Computed values

Cu1 In1 Ni1 Sc1 in F-43m by r2SCAN -> Im ε$_{inter}$ at ħω = 0.5 eV 71, Im ε$_{inter}$ at ħω = 0.75 eV 24, Im ε$_{inter}$ at ħω = 1 eV 28, Im ε$_{inter}$ at ħω = 1.25 eV 30, Im ε$_{inter}$ at ħω = 1.5 eV 19, Im ε$_{inter}$ at ħω = 2 eV 12
Mg1 Pt5 Sb1 in P4/mmm by r2SCAN -> partial DOS of Pt 5d states at E$_F$ per eV and Pt atom 0.45, partial DOS of Sb 5s states at E$_F$ per eV and Sb atom 0.027, partial DOS of Sb 5p states at E$_F$ per eV and Sb atom 0.25
C$_{15}$H$_{18}$ClNO$_4$S in P2$_1$ by r²SCAN+rVV10 -> avg. Bader charge (C) 0.32 e, avg. Bader charge (H) 0.09 e, avg. Bader charge (O) -1.23 e, avg. Bader charge (N) -1.23 e, avg. Bader charge (S) 0.00 e, avg. Bader charge (Cl) -0.23 e
RbCuPS4 in I4/mcm by r²SCAN+rVV10 shifted to the HSE06 gap -> index of refraction at 589 nm for light polarized perpendicular to the c-axis 1.55, index of refraction for c-polarized light (589 nm) 2.09